First-principles data

1. Ag (Fm-3m), free-standing 0.48 nm diameter [110] nanowire, alternative magnetic configuration, 3 atoms per period, site moments of up to 0.03 μ_B totaling 0.09 μ_B: r2SCAN meta-GGA E − E(nonmagnetic) per 3-atom cell -0.003 eV